We ran DFT (LDA) on a freestanding sheet of ordered SnPtS₀.₅Se₃.₅ [Cm] (1L) (remark: doubtful) and found that its electron affinity (EA) is 4.89 eV.
When V6PtNi [Pm-3] is calculated with DFT (r2SCAN), the unit cell dimension a is 4.715 Å.
We ran PET-OMat-S (machine-learned potential) on the neutral Hᵢ defect in A15 W₃Si [Pm3̄n] (Si-rich environment, 32 atoms per supercell) and found that its defect formation enthalpy ΔHf is 1.11 eV.
We ran HSEsol on a freestanding sheet of HgGaTeI [P3m1] (1L) and found that its CBM effective mass is 0.13 mₑ.
We ran hybrid DFT (HSE06) on the (112̄0) facet of NaHS (sodium hydrogen sulfide) [R3m] (11.1 Å thick layer) and found that its calculated Eg^dir is 4.202 eV.
When the (101) surface of HfMo2Ga2 [P4/mbm] (10.6 Å film) is calculated with DFT-PBEsol, the electronic DOS in a window of about ±0.2 eV centered on the Fermi energy is 0.583 states/eV per atom.
When Cu₂BeGeSe₃Te [Cm] is calculated with PET-MAD-S 1.6 (machine-learned potential), the average volume per atom is 21.6 Å³ per atom.
When the (001) surface of BaCaPt [P4/nmm] (16.1 Å film) is calculated with r2SCAN+SOC, the work function φ is 2.53 eV.
When an ordered Hf₀.₅Zr₂.₅Ru₂(110) slab [P4/mmm] (9.1 Å thick layer) is calculated with hybrid DFT (HSE06), the calculated VBM–CBM gap is 0.00 eV.
When VAu₂ [Cmcm] is calculated with OFR2, the electronic DOS in a window of about ±0.4 eV centered on the Fermi energy is 0.799 states/eV per atom, the spin polarisation of the electronic states near the Fermi level is 63.83 % and the largest atomic spin magnetic moment is 1.734 μB.
We ran WC on a Mo₃GeSi₅(010) slab [Imm2] (9.6 Å thick layer) and found that its work function φ is 4.90 eV.
We ran DFT (r2SCAN) on a Ta₆Cr₅Mn(001) slab [Immm] (19.4 Å thick layer) and found that its electronic DOS in a window of about ±0.2 eV centered on the Fermi energy is 0.956 states/eV per atom.